Simulation summary

Formula  Symmetry  Functional  Absorption of a small sphere in water (400 to 700 nm) [μm²/μm³]  Absorption of a small sphere in water (700 to 1350 nm) [μm²/μm³]
Pd6HfY  P4/mmm, No. 123  DFT (r2SCAN)  7.0  2.3